HSE06 hybrid DFT gives YLuN2 in P-3m1 a calculated smallest direct gap of 1.592 eV and a median energy of the optical transitions of 5.377 eV.

HSE06 hybrid DFT predicts that Sc$_{2}$TaN$_{3}$O in Immm (remark: without LO-TO splitting) has a highest zone-center phonon frequency of 847 cm⁻¹.

MVS predicts that the Ir-Ni-Cu compound IrNi$_{3}$Cu$_{2}$ in P$\bar{3}$m1 has a density of states within about 0.4 eV of the Fermi level of 0.908 states/eV per atom, a spin polarisation near the Fermi level of -63.23 % and a largest spin moment on one atom of 0.988 μB.

r2SCAN+rVV10 gives the barium manganese gallium oxide Ba$_{2}$MnGa$_{2}$O$_{6}$ in R$\bar{3}$m a net magnetic moment of 0.27 μB per atom.